- SrRhGa (100) surface (P4/nmm, tetragonal), 13.1 Å film: r²SCAN+SOC (remark: doubtful: it includes the strain energy of another functional's geometry) surface energy 1.03 J/m2
- RuCoGaGe (F-43m), (110) surface, 8.3 Å film: HSEsol (remark: doubtful: it includes the strain energy of another functional's geometry) surface energy 1.58 J/m2
- Mg5In2Sn2 (001) surface (C2/m, monoclinic), 12.4 Å film: PET-MAD-S 1.6 (machine-learned potential) surface energy 0.65 J/m2
- CdO (Pm-3n), (001) surface, 11.4 Å film: MACE-MPA-0 (machine-learned potential) surface energy 0.73 J/m2; vs lab value: CdO (Fm-3m): mean surface energy 0.5 J/m² (rough surface enthalpy from heat of dissolution of powder, heat of solution calorimetry)